Computed values

- bare Cu(111) vs. a-HfO₂ (6.7 OH/nm²), initial uptake of tetrakis(tert-butoxo)hafnium after the inhibitor butanethiol (100 Pa; a full layer wherever it stays), p_precursor = 10 Pa: transition-state theory on rev-vdW-DF2//r2SCAN+rVV10 (no better than guessing on published processes) (remark: this method missed its lab check on sticking probabilities; first steps on ideal surfaces, not a film's selectivity; one patch of a glass that a learned potential made; the limits are for a further step that takes 1 s or no time; this approach missed its lab check on selectivity; uptake on Cu(111) is rough; uptake on HfO2 is rough) lower bound on log10(r_uptake on Cu(111) / r_uptake on HfO₂) at 150 °C -31.0, lower bound on log10(r_uptake on Cu(111) / r_uptake on HfO₂) at 250 °C -24.8, log10(uptake rate on Cu(111) / uptake rate on HfO₂) at 150 °C, upper limit -9.8, log10(uptake rate on Cu(111) / uptake rate on HfO₂) at 250 °C, upper limit -7.4